{"formula": "cobalt niobium oxide Co2Nb2O7", "sg": "C2/m", "xc": "r2SCAN+U", "remark": "has imaginary modes", "wavenumber of the most imaginary phonon mode [1/cm]": -110, "maximum phonon frequency [1/cm]": 982, "highest LO phonon frequency at Γ [1/cm]": 981}
{"formula": "hexagonal BaF2", "xc": "r2SCAN", "remark": "has imaginary modes", "wavenumber of the most imaginary phonon mode [1/cm]": -109, "maximum phonon frequency [1/cm]": 404, "highest LO phonon frequency at Γ [1/cm]": 404, "measured": "BaF2 (fluorite, Fm-3m): zone-centre LO phonon = 319 cm⁻¹"}
{"formula": "strontium lanthanum iron oxide SrLa2Fe2O7", "sg": "I4mm", "xc": "r2SCAN+U", "remark": "has imaginary modes", "wavenumber of the most imaginary phonon mode [1/cm]": -141, "maximum phonon frequency [1/cm]": 750, "highest LO phonon frequency at Γ [1/cm]": 696}
{"formula": "LuAlO3", "sg": "Imma", "xc": "r2SCAN", "remark": "has imaginary modes", "wavenumber of the most imaginary phonon mode [1/cm]": -131, "maximum phonon frequency [1/cm]": 810, "highest LO phonon frequency at Γ [1/cm]": 810}
{"formula": "silver titanium sulfide Ag4TiS4", "sg": "I-42m", "xc": "r2SCAN", "remark": "has imaginary modes", "wavenumber of the most imaginary phonon mode [1/cm]": -30, "maximum phonon frequency [1/cm]": 417, "highest LO phonon frequency at Γ [1/cm]": 417}
{"formula": "C6H6O6U", "sg": "Pnnm", "xc": "r2SCAN+rVV10", "remark": "has imaginary modes", "wavenumber of the most imaginary phonon mode [1/cm]": -88, "maximum phonon frequency [1/cm]": 3258}
{"formula": "TiMo(PO4)3", "sg": "R3c", "xc": "r2SCAN+U", "remark": "has imaginary modes", "wavenumber of the most imaginary phonon mode [1/cm]": -323, "maximum phonon frequency [1/cm]": 1277}
{"formula": "Cs2KYF6", "sg": "Fm-3m", "xc": "r2SCAN", "remark": "has imaginary modes", "wavenumber of the most imaginary phonon mode [1/cm]": -47, "maximum phonon frequency [1/cm]": 488}